Q: What does scalar-relativistic r2SCAN give for an isolated Ne⁰–Hg⁰ atom pair (spin-polarized (unrestricted), lowest state found)?
A: The total spin squared ⟨S²⟩ at an interatomic distance of 0.25 Å is 2.00, the total spin squared ⟨S²⟩ at an interatomic distance of 0.3 Å is 2.01, the total spin squared ⟨S²⟩ at an interatomic distance of 0.35 Å is 2.01, the total spin squared ⟨S²⟩ at an interatomic distance of 0.4 Å is 2.01, the total spin squared ⟨S²⟩ at an interatomic distance of 0.45 Å is 2.01 and the total spin squared ⟨S²⟩ at an interatomic distance of 0.5 Å is 2.01.

Task: estimate the scalar-relativistic r2SCAN result for an isolated Al⁰–Ca⁰ atom pair (spin-polarized (unrestricted), lowest state found).
Answer: total spin squared ⟨S²⟩ at an interatomic distance of 1 Å 3.81, total spin squared ⟨S²⟩ at an interatomic distance of 1.1 Å 3.81, total spin squared ⟨S²⟩ at an interatomic distance of 1.2 Å 0.90, total spin squared ⟨S²⟩ at an interatomic distance of 1.3 Å 0.80, total spin squared ⟨S²⟩ at an interatomic distance of 1.4 Å 0.79 and total spin squared ⟨S²⟩ at an interatomic distance of 1.5 Å 0.79

Task: estimate the scalar-relativistic r2SCAN result for an isolated pair of neutral Na and Y atoms (lowest electronic state found, spin-unrestricted).
Answer: total spin squared ⟨S²⟩ at an interatomic distance of 0.2 Å 0.00, total spin squared ⟨S²⟩ at an interatomic distance of 0.25 Å 0.00, total spin squared ⟨S²⟩ at an interatomic distance of 0.3 Å 0.00, total spin squared ⟨S²⟩ at an interatomic distance of 0.35 Å 0.00, total spin squared ⟨S²⟩ at an interatomic distance of 0.4 Å 0.00 and total spin squared ⟨S²⟩ at an interatomic distance of 0.45 Å 0.00

Task: estimate the scalar-relativistic r2SCAN result for an isolated Fe⁰–Mo⁰ atom pair (spin-polarized (unrestricted), lowest state found).
Answer: total spin squared ⟨S²⟩ at an interatomic distance of 0.25 Å 0.00, total spin squared ⟨S²⟩ at an interatomic distance of 0.3 Å 0.00, total spin squared ⟨S²⟩ at an interatomic distance of 0.35 Å 0.00, total spin squared ⟨S²⟩ at an interatomic distance of 0.4 Å 0.00, total spin squared ⟨S²⟩ at an interatomic distance of 0.45 Å 0.00 and total spin squared ⟨S²⟩ at an interatomic distance of 0.5 Å 0.00

Task: estimate the scalar-relativistic r2SCAN result for an isolated pair of neutral Ge and La atoms (lowest electronic state found, spin-unrestricted).
Answer: total spin squared ⟨S²⟩ at an interatomic distance of 2.2 Å 0.76 and total spin squared ⟨S²⟩ at an interatomic distance of 2.4 Å 0.77

Q: What does scalar-relativistic r2SCAN give for an isolated In⁰–La⁰ atom pair (spin-polarized (unrestricted), lowest state found)?
A: The total spin squared ⟨S²⟩ at an interatomic distance of 0.8 Å is 6.01, the total spin squared ⟨S²⟩ at an interatomic distance of 0.9 Å is 6.01, the total spin squared ⟨S²⟩ at an interatomic distance of 1 Å is 0.00, the total spin squared ⟨S²⟩ at an interatomic distance of 1.1 Å is 0.00, the total spin squared ⟨S²⟩ at an interatomic distance of 1.2 Å is 0.00 and the total spin squared ⟨S²⟩ at an interatomic distance of 1.3 Å is 0.00.

Q: What does scalar-relativistic r2SCAN give for an isolated He⁰–Sc⁰ atom pair (spin-polarized (unrestricted), lowest state found)?
A: The total spin squared ⟨S²⟩ at an interatomic distance of 0.25 Å is 3.75, the total spin squared ⟨S²⟩ at an interatomic distance of 0.3 Å is 3.75, the total spin squared ⟨S²⟩ at an interatomic distance of 0.35 Å is 3.75, the total spin squared ⟨S²⟩ at an interatomic distance of 0.4 Å is 3.75, the total spin squared ⟨S²⟩ at an interatomic distance of 0.45 Å is 3.75 and the total spin squared ⟨S²⟩ at an interatomic distance of 0.5 Å is 3.75.

Q: What does scalar-relativistic r2SCAN give for an isolated C⁰–As⁰ atom pair (spin-polarized (unrestricted), lowest state found)?
A: The total spin squared ⟨S²⟩ at an interatomic distance of 1.5 Å is 0.78.

Q: What does scalar-relativistic r2SCAN give for an isolated pair of neutral Li and Pb atoms (lowest electronic state found, spin-unrestricted)?
A: The total spin squared ⟨S²⟩ at an interatomic distance of 0.4 Å is 0.76, the total spin squared ⟨S²⟩ at an interatomic distance of 0.45 Å is 0.76, the total spin squared ⟨S²⟩ at an interatomic distance of 0.5 Å is 0.76, the total spin squared ⟨S²⟩ at an interatomic distance of 0.6 Å is 0.76, the total spin squared ⟨S²⟩ at an interatomic distance of 0.7 Å is 0.76 and the total spin squared ⟨S²⟩ at an interatomic distance of 0.8 Å is 0.75.

Q: What does scalar-relativistic r2SCAN give for an isolated Cd⁰–Sb⁰ atom pair (spin-polarized (unrestricted), lowest state found)?
A: The total spin squared ⟨S²⟩ at an interatomic distance of 0.8 Å is 0.76, the total spin squared ⟨S²⟩ at an interatomic distance of 0.9 Å is 0.75, the total spin squared ⟨S²⟩ at an interatomic distance of 1 Å is 0.76, the total spin squared ⟨S²⟩ at an interatomic distance of 1.1 Å is 0.76, the total spin squared ⟨S²⟩ at an interatomic distance of 1.2 Å is 0.76 and the total spin squared ⟨S²⟩ at an interatomic distance of 1.3 Å is 0.76.

Q: What does scalar-relativistic r2SCAN give for an isolated K⁰–Re⁰ atom pair (spin-polarized (unrestricted), lowest state found)?
A: The total spin squared ⟨S²⟩ at an interatomic distance of 2.2 Å is 6.08, the total spin squared ⟨S²⟩ at an interatomic distance of 2.4 Å is 6.08, the total spin squared ⟨S²⟩ at an interatomic distance of 2.6 Å is 6.11 and the total spin squared ⟨S²⟩ at an interatomic distance of 2.8 Å is 6.15.

Task: estimate the scalar-relativistic r2SCAN result for an isolated Cr⁰–Pd⁰ atom pair (spin-polarized (unrestricted), lowest state found).
Answer: total spin squared ⟨S²⟩ at an interatomic distance of 0.25 Å 2.00, total spin squared ⟨S²⟩ at an interatomic distance of 0.3 Å 0.00, total spin squared ⟨S²⟩ at an interatomic distance of 0.35 Å 0.00, total spin squared ⟨S²⟩ at an interatomic distance of 0.4 Å 2.01, total spin squared ⟨S²⟩ at an interatomic distance of 0.45 Å 2.01 and total spin squared ⟨S²⟩ at an interatomic distance of 0.5 Å 2.02